First-principles data

[DFT-r2SCAN] MgAg₂Al₂ intermetallic [C2/m, No. 12]: shortest Ag–Al distance = 2.66 Å, shortest Mg–Ag distance = 3.01 Å
[DFT-r2SCAN] calcium niobium oxide CaNb₁₀O₁₈ [Pc, No. 7]: shortest Nb–O distance = 1.93 Å, shortest Ca–O distance = 2.45 Å
[DFT-r2SCAN] Ta₂VFe₃ intermetallic [P6₃/mmc, No. 194]: Fe–Fe nearest-neighbor distance = 2.40 Å, shortest V–Fe distance = 2.46 Å, shortest Ta–V distance = 2.86 Å
[r2SCAN+U+rVV10] Mn₃IBr₇ [Cm, No. 8]: shortest Mn–Br distance = 2.50 Å, shortest Mn–I distance = 2.88 Å
[DFT-r2SCAN] Mn₂FeAl intermetallic [Imm2, No. 44]: shortest Mn–Fe distance = 2.50 Å, Mn–Mn nearest-neighbor distance = 2.56 Å, shortest Fe–Al distance = 2.58 Å
[DFT-r2SCAN] copper silicide Cu₅Si [Cm, No. 8]: shortest Cu–Si distance = 2.47 Å, Cu–Cu nearest-neighbor distance = 2.51 Å
[DFT-r2SCAN] Sr4Pd5PtP6 [Immm]: P–P nearest-neighbor distance = 2.26 Å, shortest Pd–P distance = 2.40 Å, shortest Pt–P distance = 2.51 Å, shortest Sr–Pd distance = 3.13 Å, shortest Sr–P distance = 3.17 Å
[DFT-r2SCAN] sodium indium technetium oxide Na₃In₃TcO₈ [R3̄m, No. 166]: shortest Tc–O distance = 2.04 Å, shortest In–O distance = 2.18 Å, shortest Na–O distance = 2.43 Å
[r2SCAN+rVV10] C14H12IN3O6 [P-1]: shortest H–N distance = 1.01 Å, shortest H–O distance = 1.02 Å, shortest C–H distance = 1.08 Å, shortest O–N distance = 1.22 Å, shortest C–O distance = 1.23 Å, shortest C–N distance = 1.36 Å
[r2SCAN+U+rVV10] Tutton's salt (NH₄)₂Co(SO₄)₂·6H₂O: shortest H–O distance = 0.98 Å, shortest N–H distance = 1.02 Å, shortest S–O distance = 1.47 Å, shortest Co–O distance = 2.08 Å
[r2SCAN+rVV10] Ba₃Ni intermetallic [Cmcm, No. 63]: shortest Ba–Ni distance = 2.97 Å
[DFT-r2SCAN] CuZnAl intermetallic [P2₁/m, No. 11]: shortest Zn–Al distance = 2.57 Å, shortest Cu–Al distance = 2.59 Å